DFT results

manganese at the [1$\bar{1}$0] tilt Σ11 (113) symmetric coincidence-site-lattice grain boundary in FCC Ir, one solute atom per 0.86 nm² / GGA-PBEsol (remark: the same calculation in r2SCAN missed its lab check) / min E$_{seg}$ vs. substitutional solute in bulk Ir (E$_{seg}$ < 0: segregation favored) -0.05 eV
interfacial S in coherently matched Ir(111)/Ru(0001), one solute atom per 0.77 nm², matched at 1:1 surface cells, rotated by 0°, Ru strained by 0.5% and 0.5% / GGA-PBEsol (remark: not checked against measurements; an idealized interface, with no sites tried inside the Ru) / min E$_{seg}$ vs. substitutional solute in bulk Ir (E$_{seg}$ < 0: segregation favored) -0.25 eV
Ti segregant at the O-terminated Ir(111)/SiO$_{2}$(0001) coincidence interface (SiO$_{2}$ as α-quartz), one solute atom per 0.83 nm², matched at 13:4 surface cells, rotated by 13.9°, SiO2 strained by -0.4% and -0.4% / r²SCAN (remark: not checked against measurements; an idealized interface, with no sites tried inside the SiO2; the partner has distorted) / min E$_{seg}$ vs. substitutional solute in bulk Ir (E$_{seg}$ < 0: segregation favored) -2.92 eV
Cl at the coincidence interface of Ir(111) with TiN(001), one solute atom per 1.02 nm², matched at 16:11 surface cells, rotated by 4.3°, TiN strained by 3.6% and 0.3% / GGA-PBEsol (remark: not checked against measurements; an idealized interface, with no sites tried inside the TiN) / min E$_{seg}$ vs. substitutional solute in bulk Ir (E$_{seg}$ < 0: segregation favored) -2.25 eV
sulfur at the coincidence interface joining Ir(111) to bcc Ta(110), substituting for Ir 0.9 Å from the interface plane, one solute atom per 0.77 nm², matched at 6:5 surface cells, rotated by 19.5°, Ta strained by 0.8% and -1.3% / r²SCAN (remark: not checked against measurements; an idealized interface, with no sites tried inside the Ta) / ΔE$_{seg}$ (bulk Ir substitutional reference, negative = exothermic segregation) -1.38 eV
Cl at the Ir/TaN coincidence phase boundary, (111) plane of Ir against the Ta-terminated (0001) plane of WC-type TaN, most stable interstitial site, one solute atom per 1.02 nm², matched at 16:13 surface cells, rotated by 13.9°, TaN strained by 2.7% and 2.7% / r²SCAN (remark: not checked against measurements; an idealized interface, with no sites tried inside the TaN) / ΔE$_{seg}$ (bulk Ir substitutional reference, negative = exothermic segregation) -1.06 eV
Cl segregant at the Al-terminated Ir(111)/α-Al$_{2}$O$_{3}$(0001) coincidence interface, one solute atom per 0.77 nm², matched at 3:1 surface cells, rotated by 30°, Al2O3 strained by -1.1% and -1.1% / GGA-PBEsol (remark: not checked against measurements; an idealized interface, with no sites tried inside the Al2O3; the cell's two interfaces act on each other across the thin layer) / min E$_{seg}$ vs. substitutional solute in bulk Ir (E$_{seg}$ < 0: segregation favored) -2.05 eV
fluorine at the coincidence-lattice interface of iridium (111) with the (0001) face of β-phase Si$_{3}$N$_{4}$, one solute atom per 1.60 nm², matched at 25:3 surface cells, rotated by 30°, Si3N4 strained by 3.2% and 3.2% / r²SCAN (remark: not checked against measurements; an idealized interface, with no sites tried inside the Si3N4) / min E$_{seg}$ vs. substitutional solute in bulk Ir (E$_{seg}$ < 0: segregation favored) -4.21 eV
Si at the coincidence interface of Ir(111) with Si-terminated 3C-SiC(111), one solute atom per 0.77 nm², matched at 4:3 surface cells, rotated by 30°, SiC strained by 1.9% and 1.9% / r²SCAN (remark: not checked against measurements; an idealized interface, with no sites tried inside the SiC) / min E$_{seg}$ vs. substitutional solute in bulk Ir (E$_{seg}$ < 0: segregation favored) -0.68 eV